According to rev-vdW-DF2//r2SCAN+rVV10, tricarbonyl(trimethylenemethane)ruthenium adsorbed on a full inhibitor layer of trimethylamine (bound by NMe3 → C3H8N* + ½ H2; 3.2 per nm²) on bare Ru(0001) (1.57 nm² cell) (remark: not checked against measurements; it binds more strongly between the inhibitors) has a molecular ΔE_ads (negative for binding) of -0.58 eV.

According to HSE06-D3(BJ)//r2SCAN+rVV10, MoOCl4 adsorbed on a-HfO2 (6.7 OH/nm²) (cell footprint 1.19 nm²) (remark: not checked against measurements; includes a rearrangement of the surface; one patch of a glass that a learned potential made) has a molecular ΔE_ads (negative for binding) of -2.26 eV.

According to rev-vdW-DF2//r2SCAN+rVV10, MoCl5 adsorbed on a full inhibitor layer of butylphosphonic acid (bound by BuPO3H2 + OH* → PC4H10O3* + H2O; 5.4 per nm²) on amorphous Al2O3 with 7.2 OH per nm² (1.11 nm² cell) (remark: not checked against measurements; one patch of a glass that a learned potential made; the reference layer relaxed to a lower form; the slab has a lower form) has a molecular ΔE_ads (negative for binding) of -0.47 eV.

According to HSE06-D3(BJ)//r2SCAN+rVV10, H2 adsorbed on Cu2O(100) with 5.6 bridging OH per nm² (a model of copper's native oxide), carrying the product of Ru(EtCp)2 → C14H17Ru* + H* (by C-H scission, and then H2O leaves to the gas, taking the surface's OH with it) (cell footprint 1.43 nm²) (remark: not checked against measurements; the precursor's own reaction is doubtful; the reference surface relaxed to a lower form) has a molecular ΔE_ads (negative for binding) of -0.13 eV.

At the optB88-vdW//r2SCAN+rVV10 level, MoO2Cl2 adsorbed on a full inhibitor layer of 1,2,4-triazole (bound by triazole + OH* → C2H2N3* + H2O; 3.4 per nm²), less one molecule per cell, on a-SiO2 (4.1 OH/nm²) (cell footprint 1.45 nm²) (remark: not checked against measurements; one patch of a glass that a learned potential made; the slab has a lower form) shows a molecular ΔE_ads (negative for binding) of -1.09 eV.

According to rev-vdW-DF2//r2SCAN+rVV10, Mo(CO)6 adsorbed on a full inhibitor layer of benzenethiol (bound by PhSH → C6H5* + S* + ½ H2; 2.0 per nm²) on pristine W(110) (cell footprint 1.48 nm²) (remark: not checked against measurements) has a molecular ΔE_ads (negative for binding) of -0.44 eV.

At the r2SCAN+rVV10 level, triisobutylaluminium adsorbed on pristine Mo(110) (cell footprint 1.54 nm²) shows a molecular ΔE_ads (negative for binding) of -3.04 eV.

According to r2SCAN+rVV10, bis(tert-butylimido)bis(dimethylamido)molybdenum adsorbed on a-Si3N4 with 4.3 NH2/nm² and 4.3 NH/nm² (cell footprint 2.33 nm²) (remark: not checked against measurements; one patch of a glass that a learned potential made; the slab has a lower form) has a molecular ΔE_ads (negative for binding) of -1.11 eV.

According to rev-vdW-DF2//r2SCAN+rVV10, (dimethylamino)trimethylsilane adsorbed on hydroxylated h-La2O3(0001) with 10.0 OH nm⁻² (cell footprint 1.20 nm²) (remark: not checked against measurements; the slab has a lower form; the surface has many forms, and lower ones may exist) has a molecular ΔE_ads (negative for binding) of -0.67 eV.

According to optB88-vdW//r2SCAN+rVV10, (cyclopentadienyl)tris(dimethylamido)hafnium adsorbed on a full inhibitor layer of hexafluoroacetylacetone (enol) (bound by Hhfac → C5HO2F6* + ½ H2; 2.7 per nm²), less one molecule per cell, on pristine Cu(111) (cell footprint 1.48 nm²) (remark: not checked against measurements; the inhibitors move aside, over an unknown barrier) has a molecular ΔE_ads (negative for binding) of -1.43 eV.

At the rev-vdW-DF2//r2SCAN+rVV10 level, butylsilane adsorbed on bare TiN(100) (1.16 nm² cell) (remark: not checked against measurements) shows a molecular ΔE_ads (negative for binding) of -0.92 eV.